First-principles data

formula & symmetry & case & theory & result \\
\hline
Hf$_{3}$Ta$_{2}$NbC$_{6}$ & P$\bar{1}$ & point defect P$_{\mathrm{C}}$ (next to 3 Hf, 2 Nb and 1 Ta), 1 of 12 replaced & r2SCAN+SOC & density of states within about 0.4 eV of the Fermi level 0.287 states/eV per atom \\
Sr$_{2}$Pd$_{4}$ZnP$_{3}$ & C222 & point defect Au$_{\mathrm{Pd}}$ (site 1 of 3), 1 of 12 replaced & GGA-PBEsol & density of states within about 0.4 eV of the Fermi level 0.455 states/eV per atom \\
BaSrCo$_{4}$O$_{6}$ & C2/m & - & DFT-LDA & net magnetic moment 0.55 μB/atom \\
TiAgAl$_{2}$ & P4mm & (1 1 0) surface, film thickness 10.5 Å & PET-OMat-S (machine-learned potential) & surface energy 1.14 J/m2 \\
Hf$_{2}$Pt$_{9}$Bi & P4/mmm & neutral point defect V$_{\mathrm{Pt}}$ (site 2 of 4), 24 atoms per supercell & r2SCAN+SOC & density of states within about 0.4 eV of the Fermi level 0.413 states/eV per atom \\
RbNa$_{2}$SbO$_{4}$ & I$\bar{4}$2m & (1 0 0) surface, film thickness 11.9 Å & HSE & surface energy 0.47 J/m2 \\
WMoSi$_{3}$C$_{5}$ & R3m & point defect Ge$_{\mathrm{C}}$ (next to 1 Mo and 3 Si), 1 of 20 replaced & GGA-PBEsol & substitution energy 2.46 eV \\
chalcopyrite ZnSnN$_{2}$ & I$\bar{4}$2d & (1 1 0) surface, film thickness 10.0 Å & r2SCAN+SOC & surface energy 1.69 J/m2 \\
Hf$_{4}$Ru$_{5}$Sn & P4/mmm & - & MACE-MPA-0 (machine-learned potential) & elastic constant C44 80.84 GPa; Poisson's ratio (Hill average) 0.295; longitudinal speed of sound in a polycrystal 4.893 km/s; transverse speed of sound in a polycrystal 2.638 km/s; elastic Debye temperature 341.2 K \\
Ti$_{2}$NbCN$_{2}$ & I4mm & (1 0 0) surface, film thickness 4.6 Å & PET-OMat-S (machine-learned potential) & surface energy 2.77 J/m2 \\
Mg3Cd3SeSTe4 & Cm & - & MACE-MPA-0 (machine-learned potential) & formation energy -0.78 eV/atom \\
HgGa4As4Se & R3m & - & r²SCAN & lattice constant a 4.047 Å; lattice constant c 50.52 Å \\